{"compound": "Ne", "space_group": "Fm-3m", "method": "r2SCAN+rVV10", "nearest-neighbour spacing d(Ne–Ne) [Å]": 2.85}
{"compound": "monoclinic MgNi₃Al₉", "space_group": "C2/m, No. 12", "method": "DFT-r2SCAN", "width of the hyperbolic region [eV]": 0.00, "⟨ε_2^inter⟩ (800–2500 nm)": 68}
{"compound": "monoclinic Ba₆CuAu₃", "space_group": "P2₁/m, No. 11", "method": "DFT-r2SCAN", "principal EFG component V_zz at the Cu site [×10²¹ V/m²]": -3.35, "copper electric field gradient (EFG) asymmetry parameter": 0.14, "size of the Cu NMR quadrupolar coupling C_Q [MHz]": 17.8, "highest pure quadrupole resonance frequency of copper [MHz]": 8.93}
{"compound": "monoclinic C₁₈H₁₂Br₂O₂", "space_group": "P2₁, No. 4", "method": "r2SCAN+rVV10", "electron effective mass m* [m_0]": 3.30}
{"compound": "tetragonal Hf₅Fe₄Zn", "space_group": "P4/mmm, No. 123", "method": "DFT-r2SCAN", "electronic density of states N(E_F) with SO coupling [per eV per atom]": 0.42, "atomisation energy per atom including spin-orbit effects [eV/atom]": 5.17}
{"compound": "cubic Tl₄CaMn₃F₁₂", "space_group": "Im-3m, No. 229", "method": "r2SCAN+U", "Tl 6s orbital occupancy per atom": 1.9, "thallium 6s band centre (filled states only, valence band top at zero) [eV]": -3.58, "Tl 6p orbital occupancy per atom": 0.4, "thallium 6p band centre (filled states only, valence band top at zero) [eV]": -4.42, "Mn 3d orbital occupancy per atom": 5.1, "manganese 3d band centre (filled states only, valence band top at zero) [eV]": -1.69}
{"compound": "triclinic In(IO₃)₂(OH)·H₂O", "space_group": "P-1, No. 2", "method": "r2SCAN+rVV10", "elastic constant C44 [GPa]": 20.6, "elastic constant C55 [GPa]": 20.9, "elastic constant C66 [GPa]": 19.1, "elastic constant C14 [GPa]": 0.6, "elastic constant C15 [GPa]": -0.5, "elastic constant C16 [GPa]": 10.4}
{"compound": "Ca2Pt3Ga4Si", "space_group": "P-4m2", "method": "DFT-r2SCAN", "electronic DOS at the Fermi energy [per eV per atom]": 0.38}
{"compound": "orthorhombic BaY₂Te₄", "space_group": "Pnma, No. 62", "method": "r2SCAN+rVV10", "average partial charge on barium by Bader partitioning [e]": 1.42, "average partial charge on yttrium by Bader partitioning [e]": 1.88, "average partial charge on tellurium by Bader partitioning [e]": -1.29}
{"compound": "orthorhombic Pd₃S", "space_group": "Cmcm, No. 63", "method": "DFT-r2SCAN", "average partial charge on palladium by Bader partitioning [e]": 0.13, "average partial charge on sulfur by Bader partitioning [e]": -0.38}
{"compound": "monoclinic Sc₂FeSnSi", "space_group": "C2/m, No. 12", "method": "DFT-r2SCAN", "logarithmic derivative of the magnetic moment with respect to volume": 1.53, "bulk modulus of elasticity [GPa]": 92.9}
{"compound": "orthorhombic MnFe₂Pt₅", "space_group": "Cmmm, No. 65", "method": "DFT-r2SCAN", "electronic DOS at the Fermi energy [per eV per atom]": 0.52}
{"compound": "monoclinic Al₂Ge₂O₇", "space_group": "C2/m, No. 12", "method": "DFT-HSE06", "calculated bandgap [eV]": 5.7}
{"compound": "tetragonal Cu₄Zn₄Ga", "space_group": "I4/mmm, No. 139", "method": "DFT-r2SCAN", "unscreened intraband plasma energy [eV]": 8.90, "lowest plasmon frequency [eV]": 12.89, "−ε_1/ε_2 at 633 nm": 1.1, "α_s (opaque sample) [%]": 22, "daylight transmittance of a 10 nm film [%]": 24, "width of the hyperbolic region [eV]": 0.00}
{"compound": "monoclinic Ca₆AgAu₃", "space_group": "P2₁/m, No. 11", "method": "DFT-r2SCAN", "electronic density of states N(E_F) with SO coupling [per eV per atom]": 0.61}
{"compound": "triclinic BaNiCo₂F₈", "space_group": "P-1, No. 2", "method": "r2SCAN+U", "electron effective mass m* [m_0]": 3.40}
{"compound": "double perovskite NaLaFeWO₆", "method": "r2SCAN+U", "⟨μ_spin(Fe)⟩ including induced moments [μ_B]": 4}
{"compound": "monoclinic Cr₂Os₃Ir₃", "space_group": "Pm, No. 6", "system": "189Os Mössbauer parameters", "method": "DFT-r2SCAN", "mean isomer shift δ (vs. ¹⁸⁹Ir source) [mm/s]": -0.80}
{"compound": "orthorhombic Nb₂As", "space_group": "Pnma, No. 62", "method": "DFT-r2SCAN", "imaginary part of the interband dielectric function at 3 eV": 16, "imaginary part of the interband dielectric function at 5 eV": 9.9}
{"compound": "tetragonal Zr₄CoSi", "space_group": "I422, No. 97", "method": "DFT-r2SCAN", "Zr 4d orbital occupancy per atom": 3.1, "normalized first moment of the occupied Zr 4d projected density of states about E_F [eV]": -1.53, "Co 3d orbital occupancy per atom": 7.8, "normalized first moment of the occupied Co 3d projected density of states about E_F [eV]": -2.17, "Si 3p orbital occupancy per atom": 3.1, "normalized first moment of the occupied Si 3p projected density of states about E_F [eV]": -2.84}
{"compound": "Li4IBrCl2", "space_group": "Pmn21", "method": "r2SCAN+rVV10 shifted to the HSE06 gap", "static refractive index n(0)": 1.69, "electronic dielectric constant": 2.86, "RI at 589 nm": 1.72, "long-wavelength birefringence": 0.013, "double refraction for 589 nm light": 0.015, "constringence": 38}
{"compound": "Sn3(AsO4)F3", "space_group": "R3", "method": "DFT-r2SCAN", "first-order pressure coefficient of the electronic gap [meV/GPa]": -200, "calculated dE_g/d ln V [eV]": 2.96, "calculated volume deformation potential of the minimum direct band gap [eV]": 2.68, "bulk modulus of elasticity [GPa]": 14.8}
{"compound": "rhombohedral CdGa₄As₄Se", "space_group": "R3m, No. 160", "method": "r2SCAN with spin–orbit coupling", "r²SCAN energy gap with spin-orbit interaction [eV]": 0.64}
{"compound": "monoclinic FeCo₄Al", "space_group": "C2/m, No. 12", "method": "DFT-r2SCAN", "elastic constant C11 [GPa]": 302, "elastic constant C12 [GPa]": 144, "elastic constant C13 [GPa]": 110, "elastic constant C22 [GPa]": 257, "elastic constant C23 [GPa]": 141, "elastic constant C33 [GPa]": 275}
{"compound": "monoclinic Mo₂NiP₃", "space_group": "C2/m, No. 12", "method": "DFT-r2SCAN", "⟨ε_2^inter⟩ (800–2500 nm)": 34}
{"compound": "tetragonal Y₂RuIr", "space_group": "P4/mmm, No. 123", "system": "99Ru Mössbauer parameters", "method": "DFT-r2SCAN", "δ(Ru) relative to metallic Ru [mm/s]": -0.20, "Ru quadrupole coupling constant [mm/s]": 0.15, "principal EFG component V_zz at the Ru site [×10²¹ V/m²]": 1.89, "ruthenium electric field gradient (EFG) asymmetry parameter": 0.00}
{"compound": "B-type terbium(III) oxide", "method": "r2SCAN shifted to the HSE06 gap", "remark": "4f levels left out", "direct absorption onset at α = 1 μm⁻¹ [eV]": 5.80, "calculated E_onset − E_g [eV]": 0.31, "direct absorption onset at α = 10 μm⁻¹ [eV]": 6.35, "linear absorption coefficient (direct transitions, 589 nm) [per μm]": 0.00, "theoretical maximum power conversion efficiency of a 0.5 μm thick solar cell from direct absorption [%]": 0.0}
{"compound": "BiCl", "space_group": "C2/m", "method": "r2SCAN+rVV10 shifted to the HSE06 gap", "refractive index at 589 nm nearly normal to the bc plane": 2.77, "refractive index at 589 nm for light polarized along b": 3.02, "refractive index at 589 nm at 4° to the c axis": 4.26}
{"compound": "tetragonal CoCrN₂", "space_group": "I-42d, No. 122", "method": "DFT-r2SCAN", "CIE 1976 lightness": 71, "a*": 0.00, "b* (CIELAB color)": 1, "C* value in CIELAB color space": 1}
{"compound": "tetragonal CaPdPtAl₂", "space_group": "P4/nmm, No. 129", "method": "DFT-r2SCAN", "calculated SOC-corrected band gap [eV]": 0.00}
{"compound": "orthorhombic Y₂In₃Ga₂", "space_group": "Cmmm, No. 65", "method": "DFT-r2SCAN", "CIE 1976 lightness": 83, "a*": 1, "b* (CIELAB color)": 2, "C* value in CIELAB color space": 3}
{"compound": "orthorhombic Co₂Ni₃Ir", "space_group": "Cmmm, No. 65", "method": "DFT-r2SCAN", "V/N [Å³/atom]": 11}